Computed values

| compound | space group | system | functional | remark | result |
|---|---|---|---|---|---|
| Pt5SiSb | P4/mmm | r2SCAN structure | HSE06 + Boltzmann transport with a constant mean free path | the same calculation in r2SCAN missed its lab check | n_H(295 K) from the magnitude of the mean Hall coefficient 1.72 ×10²² cm⁻³; Hall mobility per nanometre of carrier mean free path (T = 295 K) 2.17 cm2/V·s |
| SiH2I2 on am-SiO2 with a surface OH concentration of 4.1×10¹⁴ cm⁻² | - | molecular adsorption, coverage 0.69 nm⁻² | RPBE-D3//r2SCAN+rVV10 | the same calculation in r2SCAN+rVV10 missed its lab check; one small patch, and a learned potential made the glass; the surface is metastable, as it has a lower form | ΔE_ads (negative means binding) -0.71 eV |
| Ru(CH3NC(CH2)NCH3)(Me-amd)(CO)2 adsorbed on Ru(10-11) | - | Me-amd: N,N'-dimethylacetamidinate | optB88-vdW//rev-vdW-DF2 | the same calculation in rev-vdW-DF2 missed its lab check | ΔE_f (vs. Ru(s), CH4(g), NH3(g), H2O(g), H2(g)) 7.76 eV |
| atomic O adsorbate on the Al3Sc (111) facet terminated by both Al and Sc | - | O coverage 1.1 atoms/nm², lowest-energy site | rev-vdW-DF2 | this method missed its lab check on pure metals | energy of adsorption per O atom from H2O gas with release of H2 gas (negative for an exothermic process) -2.27 eV |
| Re on Mo's site in free-standing monolayer 2H-MoS2 | - | - | r2SCAN+rVV10 | - | equilibrium charge state at midgap 1 e |
| TiCl4 adsorbed on Si-terminated C49-TiSi2(021) (axes a < c < b) | - | - | r2SCAN+rVV10//rev-vdW-DF2 | the same calculation in rev-vdW-DF2 missed its lab check | binding energy to the surface (negative if bound) -0.45 eV; reaction energy of formation from solid titanium, gaseous HCl and gaseous H2 -5.49 eV |
| Al(CH3CH(CH2)CH3)I2 fragment on the aluminum-terminated Al3Ti(110) surface | - | - | r2SCAN+rVV10//rev-vdW-DF2 | the same calculation in rev-vdW-DF2 missed its lab check on binding energies; an adsorbate has partly split; some starts fell apart, so it may be short-lived | harmonic Gibbs free energy of adsorption at 10 Pa and 200 °C -0.78 eV; harmonic Gibbs free energy of adsorption at 10 Pa and 300 °C -0.50 eV; harmonic Gibbs free energy of adsorption at 10 Pa and 400 °C -0.21 eV |
| AlRu | Pm-3m | freestanding 1.05-nm-thick (110)-oriented thin film, thickness: 5 atomic layers, top-side adsorbate: ordered Cl at 7.9 atoms/nm², temperature: 300 K, transport direction: [001] | PBEsol on rescaled r2SCAN geometries | not checked against measurements; functionals differ widely on its moments; the adsorbed atoms are so close that they probably repel and overlap | conductance per unit width in the ballistic limit (Fermi energy shifted by -0.2 eV) 17.7 G₀/nm; conductance per unit width in the ballistic limit (Fermi energy shifted by -0.1 eV) 17.2 G₀/nm; conductance per unit width in the ballistic limit (Fermi energy shifted by +0.1 eV) 14.3 G₀/nm; conductance per unit width in the ballistic limit (Fermi energy shifted by +0.2 eV) 11.2 G₀/nm |
| AlN (000-1) surface, 2×2, Al adatoms, otherwise adsorbate-free | - | reaction SiH4(g) → SiH3* + H* (dissociative adsorption; SiH3 goes to the Al adatom and H to the N rest atom) at an adatom and the nearest rest atom (bare Al and bare N), 1.00 nm² supercell | rev-vdW-DF2//r2SCAN+rVV10 | r2SCAN+rVV10 missed its lab check on barriers; a lower path may exist | barrier height referenced to the adsorbed state 0.13 eV; TS energy vs. separated reactants -0.42 eV; reverse barrier 2.04 eV |
| post-reaction complex of the ligand exchange InF3 + Al(CH3)2Cl → InClF2 + Al(CH3)2F in the gas phase | - | 2S+1 = 1 | ωB97X-D3(BJ) | - | entropy change from the isolated reactants at 298 K and 1 bar -169.5 J/(mol K); r_In–C (extra reactant–reactant bond) 2.20 angstrom; order of the additional indium-carbon bond between the two reacting species from Mayer analysis 0.78; r_F–Al (extra reactant–reactant bond) 1.74 angstrom; order of the additional fluorine-aluminum bond between the two reacting species from Mayer analysis 0.79; q_Hirshfeld (first reactant fragment) -0.20 e |
| step from cyclo[C(CHCH3)CHCHCHCH]* and O* (initial state) to cyclo[C(CHCH2)CHCHCHCH]* and OH* (final state) on the Rh(111) facet | - | - | rev-vdW-DF2 | not checked against measurements | reaction energy at infinite separation of the adsorbed species 0.14 eV |
| pair of neutral Mg and Hg atoms in vacuum | - | lowest-energy spin-unrestricted solution found | scalar-relativistic PBE0 | unlike r2SCAN's | N↑ − N↓ at 1.5 Å separation 0.00 |
| PH adsorbed on Al-terminated θ-CuAl2(001) | - | - | optB88-vdW//rev-vdW-DF2 | the same calculation in rev-vdW-DF2 missed its lab check | formation energy (reference species: PH3(g), H2(g)) -1.24 eV |
| t-phase Hf0.5Zr0.5O2 (P42/nmc) with 3.12% Co (cation-site basis) and 1.56% compensating O vacancies (O-site basis) | - | fully relaxed Zr16Hf15CoO63 supercell, one special quasi-random structure | HSE06 hybrid DFT | the same calculation in r2SCAN+rVV10 missed its lab check; the cell is held, and may deform if free | tr(ε^S)/3 (static, relative) 65.1; lowest principal static κ at fixed strain 19.3; intermediate principal value of the clamped static dielectric tensor 77.4; ε_max^S (static, largest principal value) 98.6 |
| gaseous TaF(OH) | - | name: fluoro(hydroxo)tantalum | ωB97M-V//ωB97X-D3(BJ) | a ground state's spin is unsure | proportion of Ta 5d character in the vertically ionised molecular orbital 97 %; rms radius of the hole orbital for vertical ionization 1.3 angstrom |
| amorphous Ga-Zn oxide (Ga:Zn = 5:1) | - | Ga atom (neighbours O at 1.86, 1.87, 1.88 and 1.90 Å; nearest metal Ga at 2.90 Å; 2.06 Å from the defect) at an O vacancy (charge +1; the missing O was bonded to 3 Ga; nearest metals Ga at 1.9 Å, Ga at 2.1 Å, Ga at 2.2 Å, Zn at 2.9 Å and Ga at 3.0 Å) | HSE06 on r2SCAN geometries | not checked against measurements; a learned potential made the glass; it may ionize in a larger cell; this method's Ga and In couplings were 30 to 70% too small in two measured radicals; the isotropic part lacks core polarization; this form is never the stable one in HSE06 | ⁶⁹Ga Fermi-contact hyperfine constant 223 MHz; principal value of A(⁶⁹Ga) with the smallest magnitude 212 MHz; intermediate-magnitude principal value of the ⁶⁹Ga hyperfine tensor 215 MHz; ⁶⁹Ga hyperfine coupling A_zz (largest-magnitude principal value) 241 MHz |
| gaseous SiFCl2Br⁺ | - | doublet, cation of: bromodichlorofluorosilane | ωB97X-D3(BJ) | - | E_ZPE 0.216 eV; harmonic frequency of the softest vibrational mode 114 cm^-1; highest normal-mode frequency (harmonic) 1024 cm^-1 |
| amorphous HfO2 with 6.7 OH per nm² | - | HCOOH adsorbed, 1.19 nm² cell | transition-state theory on r2SCAN+rVV10 | not checked against measurements; one patch of a glass that a learned potential made | Arrhenius E_des for intact molecular desorption at 250 °C 1.19 eV; log10 A (s⁻¹), molecular desorption, 250 °C 17.3; log10[k_des,mol (s⁻¹)] at 150 °C 3.1; log10[k_des,mol (s⁻¹)] at 250 °C 5.8; log10[k_des,mol (s⁻¹)] at 350 °C 7.6; log10[k_des,mol (s⁻¹)] at 450 °C 8.9 |
| pair of neutral Sc and Lu atoms in vacuum | - | lowest state found, head-on (180° c.m. scattering), c.m. energies | scalar-relativistic PBE0 | not checked against measurements | classical turning point at 1000 eV 0.606 angstrom; classical turning point at 3000 eV 0.4341 angstrom |
| amorphous InGaZnO_x (In/Ga/Zn molar ratio 4/2/3) | - | Ga atom (bonded to 4 O at 1.84 to 1.90 Å) (the lower in coupling of 2 such), defect-free, melt-quenched sample 1 | LAK on r2SCAN geometries | such values missed their lab check; a learned potential made the glass | ⁷¹Ga QCC (C_Q) -14.0 MHz |
| clean Mo(110) | - | reaction Mo(NtBu)2(NMe2)2 → C12H29MoN4* + H* (by C-H scission; Mo(NtBu)2(NMe2)2 = bis(tert-butylimido)bis(dimethylamido)molybdenum), surface cell area 1.54 nm² | r2SCAN+rVV10 | this method missed its lab check on barriers; a lower path may exist | surface reaction barrier starting from the adsorbed state 0.81 eV; apparent activation energy relative to the separated reactants -4.49 eV |
| aqueous cleavage of the Si-Sb bond of SiH2(OH)-SbH2 (a cluster model of antimony-doped silicon) by water | - | in neat water with 3 additional explicit waters, direct route without adduct formation | LC-ωPBE-D3(BJ)/SMD//B3LYP-D4 | this method missed its lab check | G(reactant complex) − G(separated reactants) at 25 °C 13.8 kJ mol⁻¹; Gibbs free energy of the first transition state (Si–O formation, Si–Sb cleavage and H transfer) relative to the separated reactants at 25 °C 66.2 kJ mol⁻¹; free energy at 25 °C of the bond-cleaved intermediate with a new group on the centre, relative to the isolated reactants 46.5 kJ mol⁻¹; Gibbs energy ΔG of transition state 2 (transfer of hydrogen) relative to the infinitely separated reactants at 25 °C 45.9 kJ mol⁻¹; ΔG of the product complex vs. separated reactants (25 °C) -58.4 kJ mol⁻¹ |
| a single Cu adatom on Cu(100) under 1.5% of biaxial tension | - | - | transition-state theory on RPBE with r2SCAN+rVV10's prefactor | not checked against measurements; the prefactor is assumed, and may be tenfold off | k_ex per path, adatom ↔ surface atom (T = 25 °C) 61 s⁻¹; k_ex per path, adatom ↔ surface atom (T = 100 °C) 9000 s⁻¹; k_ex per path, adatom ↔ surface atom (T = 250 °C) 2.7e+06 s⁻¹; k_ex per path, adatom ↔ surface atom (T = 400 °C) 6.3e+07 s⁻¹ |
| amorphous InGaZnO_x (In/Ga/Zn molar ratio 1/1/4) | - | O atom (bonded to 1 In and 2 Zn; to 1 In and 3 Zn without the defect; 2.40 Å from the defect) at an O vacancy (charge 0; the missing O was bonded to 1 In, 1 Ga and 1 Zn; nearest metals Ga at 1.4 Å, Zn at 1.5 Å, In at 2.8 Å, Ga at 3.3 Å and Zn at 3.5 Å) | r2SCAN meta-GGA | such values missed their lab check; a learned potential made the glass | C_Q (e²qQ/h) of ¹⁷O 4.72 MHz; EFG asymmetry parameter η 0.39 |